Simulation summary

We ran RPBE//r2SCAN+rVV10 on the reaction O-Hf(C5H5)(NMe2)2* + H2O → O-Hf(C5H5)(NMe2)(OH)* + HNMe2 (co-reactant's ligand exchange; following O-H* + HfCp(NMe2)3 → O-Hf(C5H5)(NMe2)2* + HNMe2; the grafted Hf is bonded to two O of the surface) on amorphous InGaZnO₄ with 6.9 OH groups per square nanometer (slab model with a 1.16 nm² lateral cell) (remark: r2SCAN+rVV10 missed its lab check on barriers; a higher saddle may lie on the way; a lower path may exist; one patch of a glass that a learned potential made; the path ends above the lowest product, and the step's own rise may be far lower; the saddle may be that of another motion) and found that its overall barrier (largest rise from any state to a later one, desorption included) is 0.58 eV.
We ran HSE06-D3(BJ)//r2SCAN+rVV10 on the reaction O-Hf(NMe2)3* + H2O → O-Hf(NMe2)2(OH)* + HNMe2 (co-reactant's ligand exchange; following O-H* + Hf(NMe2)4 → O-Hf(NMe2)3* + HNMe2; the grafted Hf is bonded to two O and one OH of the surface) on hydroxylated monoclinic HfO2(001), with 7.6 bridging OH per nm² (1.06 nm² cell) (remark: r2SCAN+rVV10 missed its lab check on barriers; the path ends above the lowest product, and the step's own rise may be far lower) and found that its overall barrier (largest rise from any state to a later one, desorption included) is 1.04 eV.
We ran BEEF-vdW on rescaled rev-vdW-DF2 geometries on H out-diffusion at the Pt(111) surface (5 H* per cell, areal density 10.6 nm⁻², weakest-binding H emerging from its minimum-energy site ≤ 2.15 Å deep to its minimum-energy surface site, other H* staying adsorbed) (remark: not checked against measurements) and found that its overall barrier (without zero-point energy) is 0.12 eV.
We ran rev-vdW-DF2//r2SCAN+rVV10 on the etch step *OH + *OH → *O + H2O(g) (H2O forming from OH and a neighbouring OH; once the site has reacted with 2 HBr) on adsorbate-free bixbyite In₂O₃(111) (simulation box with 1.78 nm² in-plane area) (remark: not checked against measurements; a better way to the gas may need less; the initial surface may have a lower form) and found that its overall barrier (largest rise from any state to a later one, desorption included) is 2.46 eV.
When O out-diffusion at the Al/Rh-terminated RhAl(110) surface (1.3 O atoms/nm², from the most stable subsurface site within 2.15 Å of the surface to the most stable surface site) is calculated with BEEF-vdW on rescaled rev-vdW-DF2 geometries (remark: not checked against measurements), the overall barrier (without zero-point energy) is 0.11 eV.
We ran RPBE//r2SCAN+rVV10 on the etch step *CoCl + *Cl → CoCl2(g) (the Co is an adatom, and takes Cl from the terrace) on Co(0001) with its terrace covered by 4.8 Cl per nm² (periodic surface cell, 0.84 nm² in area) (remark: not checked against measurements; a lower path may exist; the open-shell product is less sure; the saddle may be that of another motion) and found that its overall barrier (largest rise from any state to a later one, desorption included) is 1.68 eV.
We ran RPBE on rescaled rev-vdW-DF2 geometries on near-surface outward diffusion of atomic H in the Si-terminated ZrSi₂(021) slab (c < a < b axes, H loading 1.6 atoms/nm², from the preferred subsurface site (depth 0–2.58 Å) out to the preferred surface site) (remark: not checked against measurements) and found that its overall barrier (without zero-point energy) is 0.02 eV.
When the etch step (*O)3Si(OH) + HF(g) + H2O(g) → (*O)2SiF(OH) + *OH + H2O(g) (HF breaking the Si-O back bond, with H2O as the proton's relay) on amorphous SiO2 with 4.1 OH per nm² (at a site where one Si atom starts bonded to O at 1.60, O at 1.63, O at 1.64, O at 1.64 Å, 1.45 nm² cell) is calculated with RPBE//r2SCAN+rVV10 (remark: r2SCAN+rVV10 missed its lab check on barriers; a better way to the gas may need less; a higher saddle may lie on the way; one patch of a glass that a learned potential made; one site of one small amorphous model; the surface is metastable, as it has a lower form), the overall barrier (largest rise from any state to a later one, desorption included) is 1.45 eV.
When inward diffusion of O at the Co/Si-terminated CoSi(100) surface (the most weakly bound atom of an adsorbed layer of 5.1 O atoms/nm² (4 per cell), with the others left on the surface, from its most stable site on the surface to that up to 2.15 Å deep) is calculated with r2SCAN+rVV10 on rescaled rev-vdW-DF2 geometries (remark: not checked against measurements; the slab may have a lower magnetic state; the saddle leads to a state with another adatom moved), the overall barrier (without zero-point energy) is 1.90 eV.
We ran BEEF-vdW on rescaled rev-vdW-DF2 geometries on the inward P diffusion step at the Ti₅Si₃(0001) surface terminated by Si and Ti (phosphorus at 2.1 atoms per nm², moving from its lowest energy minimum at depths up to 2.15 Å to its lowest at depths of 2.15 to 4.3 Å) (remark: not checked against measurements) and found that its overall barrier (without zero-point energy) is 3.44 eV.
We ran RPBE//r2SCAN+rVV10 on the ligand transfer F* + AlCl3 → Cl* + AlFCl2, which hands Cl to a top Hf atom (originally bonded to 6 F) on HfF₄ (100) surface (periodic surface cell, 1.52 nm² in area) (remark: r2SCAN+rVV10 missed its lab check on barriers; a more strongly bound state lies off this path) and found that its overall barrier (largest rise from any state to a later one, desorption included) is 0.53 eV.
When outward diffusion of F at the stepped Mo(321) surface (the most weakly bound atom of an adsorbed layer of 10.8 F atoms/nm² (6 per cell), with the others left on the surface, from its most stable site 2.15 to 4.3 Å deep to that up to 2.15 Å deep) is calculated with RPBE on rescaled rev-vdW-DF2 geometries (remark: not checked against measurements), the overall barrier (without zero-point energy) is 0.24 eV.
We ran rev-vdW-DF2 on bulkward diffusion of H at Ni(111) (ferromagnetic) (initial state: most stable surface site, final state: most stable subsurface site down to 2.15 Å, moving atom: the most weakly adsorbed of 5 H per cell (10.5 nm⁻²), others remain adsorbed) (remark: not checked against measurements) and found that its overall barrier (without zero-point energy) is 0.82 eV, its zero-point correction to the barrier is 0.02 eV and its rate prefactor (300 °C) is 9.5e+12 s⁻¹.
We ran r2SCAN+rVV10 on the ligand transfer F* + Al(C2H5)3 → C2H5* + AlF(C2H5)2, which hands C2H5 to a top Zr atom (originally bonded to 5 F and 3 O) on ZrO₂(-111) (monoclinic, fluorinated surface, 18.0 F/nm²) (periodic surface cell, 1.33 nm² in area) (remark: this method missed its lab check on barriers; a higher saddle may lie on the way; a lower path may exist; a more strongly bound state lies off this path; the starting site has a lower form; the surface is metastable, as it has a lower form) and found that its overall barrier (largest rise from any state to a later one, desorption included) is 1.52 eV.
We ran rev-vdW-DF2 on penetration of atomic fluorine into the silicon-terminated (112) surface of tetragonal-phase WSi₂ (initial state: most stable subsurface site down to 2.15 Å, final state: most stable site 2.15–4.3 Å deep, moving atom: the most weakly adsorbed of 4 F per cell (4.8 nm⁻²), others remain adsorbed) (remark: not checked against measurements; a host atom moved far off its site) and found that its overall barrier (without zero-point energy) is 2.93 eV, its zero-point correction to the barrier is -0.01 eV and its rate prefactor (300 °C) is 5.8e+12 s⁻¹.
We ran ωB97M-V//r2SCAN+rVV10 on the reaction O-H* + ZrCp(NMe2)3 → O-Zr(C5H5)(NMe2)2* + HNMe2 (first ligand exchange) on hydroxylated β-Ga2O3(010), with 5.8 terminal OH and 5.8 bridging OH per nm² (1.37 nm² cell) (remark: r2SCAN+rVV10 missed its lab check on barriers; a barrierless path may exist; a lower path may exist; the path ends above the lowest product, and the step's own rise may be far lower) and found that its overall barrier (largest rise from any state to a later one, desorption included) is 0.31 eV.
When the etch step *PdF + *F → PdF2(g) (the Pd is an adatom, and takes F from the terrace) on Pd(111) with its terrace covered by 3.8 F per nm² (periodic surface cell, 1.05 nm² in area) is calculated with rev-vdW-DF2//r2SCAN+rVV10 (remark: not checked against measurements; its electronic state is in doubt; the open-shell product is less sure; the saddle may be that of another motion), the overall barrier (largest rise from any state to a later one, desorption included) is 2.94 eV.
We ran r2SCAN+rVV10 on the reaction O-H* + (O)2Ta(NMe2)3* → (O)3Ta(NMe2)2* + HNMe2 (later ligand exchange; following O-H* + Ta(NMe2)5 → O-Ta(NMe2)4* + HNMe2 and then O-H* + O-Ta(NMe2)4* → (O)2Ta(NMe2)3* + HNMe2; the grafted Ta is bonded to two O and one OH of the surface) on hydroxylated α-phase Al₂O₃(0001) at 15.3 bridging OH per nm² (simulation box cross-sectional area: 1.37 nm2) (remark: this method missed its lab check on barriers; the path ends above the lowest product, and the step's own rise may be far lower) and found that its overall barrier (largest rise from any state to a later one, desorption included) is 2.08 eV.
When B out-diffusion at the Ni/Si-terminated NiSi(010) surface (b<a<c axes, B at 1.7 atoms per nm², from the minimum-energy site in the 0–2.15 Å depth range to the minimum-energy site at the surface) is calculated with rev-vdW-DF2 (remark: not checked against measurements; a host atom moved far off its site; metastable, as a structure with a displaced host atom lies over 1 eV lower), the overall barrier (without zero-point energy) is 0.42 eV, the zero-point correction to the barrier is -0.04 eV and the rate prefactor (300 °C) is 1.1e+13 s⁻¹.
When the etch step (*Si)2(*SiH)Si• + XeF2(g) → (*Si)2(*SiH)SiF + XeF(g) (the dangling bond taking F from XeF2) on silicon (100) surface in the 2×1 reconstruction with one hydrogen atom at each end of every dimer (simulation box with 1.18 nm² in-plane area) is calculated with r2SCAN+rVV10 (remark: this method missed its lab check on barriers; no saddle was found; other bonds change too; semilocal DFT tends to lower or remove radicals' barriers), the overall barrier (largest rise from any state to a later one, desorption included) is 3.04 eV.
When the etch step (*Ge)GeCl3 + F(g) → *Ge• + GeCl3F(g) (F• breaking the last Ge-Ge back bond; once the site has reacted with 2 Cl2) on germanium (100)-(2×1) with a single chlorine on each dimer atom (periodic surface cell, 1.28 nm² in area) is calculated with RPBE//r2SCAN+rVV10 (remark: r2SCAN+rVV10 missed its lab check on barriers; includes the strain of a crowded layer; no saddle was found; semilocal DFT tends to lower or remove radicals' barriers), the overall barrier (largest rise from any state to a later one, desorption included) is 0.00 eV.
When the ligand transfer Cl* + Al(CH3)3 → CH3* + AlCl(CH3)2, which hands CH3 to a top Cu atom (originally bonded to 3 Cl) on CuCl (110) surface (periodic surface cell, 1.60 nm² in area) is calculated with rev-vdW-DF2//r2SCAN+rVV10 (remark: r2SCAN+rVV10 missed its lab check on barriers; a more strongly bound state lies off this path; no saddle was found; the product has a lower form; the whole slab distorted, so it may not be the real surface), the overall barrier (largest rise from any state to a later one, desorption included) is 1.06 eV.
When inward transport of nitrogen atoms at the (10-11)-oriented ruthenium surface (nitrogen at 1.5 atoms per nm², moving from its lowest energy minimum at depths up to 2.15 Å to its lowest at depths of 2.15 to 4.3 Å) is calculated with RPBE on rescaled rev-vdW-DF2 geometries (remark: the same calculation in rev-vdW-DF2 missed its lab check), the overall barrier (without zero-point energy) is 1.77 eV.
We ran rev-vdW-DF2 on near-surface F out-diffusion in tetragonal MoSi₂(112) (Si-terminated) (weakest-bound F_ads of 8 per cell (9.7 atoms nm⁻²), starting 2.15–4.3 Å below the surface and ending in the first 2.15 Å below it, both at minimum-energy sites, coadsorbates staying on the surface) (remark: not checked against measurements; a whole plane shifted sideways, so it may depend on the slab's size; a lower route may have been missed) and found that its overall barrier (without zero-point energy) is 0.52 eV, its zero-point correction to the barrier is -0.02 eV and its rate prefactor (300 °C) is 6.6e+12 s⁻¹.
When F out-diffusion at the Si/Ti-terminated TiSi(210) surface (axes b < c < a, the most weakly bound atom of an adsorbed layer of 5.1 F atoms/nm² (5 per cell), with the others left on the surface, from its most stable site 2.15 to 4.3 Å deep to that up to 2.15 Å deep) is calculated with rev-vdW-DF2 (remark: not checked against measurements), the overall barrier (without zero-point energy) is 0.88 eV, the zero-point correction to the barrier is -0.02 eV and the rate prefactor (300 °C) is 7e+12 s⁻¹.
We ran r2SCAN+rVV10 on rescaled rev-vdW-DF2 geometries on diffusion of subsurface N toward the stepped Rh(211) surface (1.4 N atoms/nm², from the lowest-energy site at a depth of 2.15–4.3 Å to the lowest-energy site within 2.15 Å below the surface) (remark: the same calculation in rev-vdW-DF2 missed its lab check; the slab may have a lower magnetic state) and found that its overall barrier (without zero-point energy) is 1.20 eV.
When the etch step *Ga + *NH2 + HF(g) + H2O(g) → *Ga-F + H2O(g) + NH3(g) (HF turning NH2 into NH3, with H2O as the proton's relay) on NH₂- and H-covered (10-10) face of GaN (one NH₂ on each topmost gallium, one H on each topmost nitrogen) (simulation box with 0.99 nm² in-plane area) is calculated with RPBE//r2SCAN+rVV10 (remark: not checked against measurements; a better way to the gas may need less), the overall barrier (largest rise from any state to a later one, desorption included) is 0.61 eV.
We ran RPBE on rescaled rev-vdW-DF2 geometries on inward diffusion of O at the Si-terminated IrSi(011) surface (axes b < a < c, the most weakly bound atom of an adsorbed layer of 5.1 O atoms/nm² (4 per cell), with the others left on the surface, from its most stable site on the surface to that up to 2.15 Å deep) (remark: not checked against measurements; the layer reconstructs the surface, and other reconstructions may be lower; metastable, as a structure with a displaced host atom lies lower; a whole plane shifted sideways, so it may depend on the slab's size; the saddle leads to a state with another adatom moved) and found that its overall barrier (without zero-point energy) is 1.36 eV.